Computed values

CsPt3Ga4 [P4/mmm] / a learned potential, on a structure that the potential relaxed and DFT didn't / mean atomic volume of the structure optimised with a machine-learned potential and not with DFT 21.60 Å³ per atom / MLIP formation energy (MLIP-relaxed structure, no DFT relaxation) -0.394 eV per atom / machine-learned force field energy above the hull of competing phases (MLFF-optimised geometry, not optimised by DFT) 193 meV atom⁻¹
rhombohedral SnIrGe [No. 166] / a learned potential, on a structure that the potential relaxed and DFT didn't / mean atomic volume of the structure optimised with a machine-learned potential and not with DFT 19.03 Å³ per atom / MLIP formation energy (MLIP-relaxed structure, no DFT relaxation) -0.243 eV per atom / machine-learned force field energy above the hull of competing phases (MLFF-optimised geometry, not optimised by DFT) 77 meV atom⁻¹
orthorhombic Zn4MgO5 [No. 44] / a learned potential, on a structure that the potential relaxed and DFT didn't / mean atomic volume of the structure optimised with a machine-learned potential and not with DFT 11.41 Å³ per atom / MLIP formation energy (MLIP-relaxed structure, no DFT relaxation) -1.989 eV per atom / machine-learned force field energy above the hull of competing phases (MLFF-optimised geometry, not optimised by DFT) 77 meV atom⁻¹
monoclinic BeLi7O16 [No. 8] / a learned potential, on a structure that the potential relaxed and DFT didn't / mean atomic volume of the structure optimised with a machine-learned potential and not with DFT 8.59 Å³ per atom / MLIP formation energy (MLIP-relaxed structure, no DFT relaxation) -1.044 eV per atom / machine-learned force field energy above the hull of competing phases (MLFF-optimised geometry, not optimised by DFT) 197 meV atom⁻¹
Sc3Ge2Te [Pmmn] / a learned potential, on a structure that the potential relaxed and DFT didn't / mean atomic volume of the structure optimised with a machine-learned potential and not with DFT 20.72 Å³ per atom / MLIP formation energy (MLIP-relaxed structure, no DFT relaxation) -1.001 eV per atom / machine-learned force field energy above the hull of competing phases (MLFF-optimised geometry, not optimised by DFT) 47 meV atom⁻¹
ZrPb2 [Fddd] / a learned potential, on a structure that the potential relaxed and DFT didn't / mean atomic volume of the structure optimised with a machine-learned potential and not with DFT 24.15 Å³ per atom / MLIP formation energy (MLIP-relaxed structure, no DFT relaxation) -0.192 eV per atom / machine-learned force field energy above the hull of competing phases (MLFF-optimised geometry, not optimised by DFT) 47 meV atom⁻¹
hexagonal Pt3Ti2Lu3 [No. 193] / a learned potential, on a structure that the potential relaxed and DFT didn't / mean atomic volume of the structure optimised with a machine-learned potential and not with DFT 19.20 Å³ per atom / MLIP formation energy (MLIP-relaxed structure, no DFT relaxation) -0.973 eV per atom / machine-learned force field energy above the hull of competing phases (MLFF-optimised geometry, not optimised by DFT) 32 meV atom⁻¹
Mn6Fe7Ge5 [P-62m] / a learned potential, on a structure that the potential relaxed and DFT didn't / mean atomic volume of the structure optimised with a machine-learned potential and not with DFT 13.03 Å³ per atom / MLIP formation energy (MLIP-relaxed structure, no DFT relaxation) -0.073 eV per atom / machine-learned force field energy above the hull of competing phases (MLFF-optimised geometry, not optimised by DFT) 62 meV atom⁻¹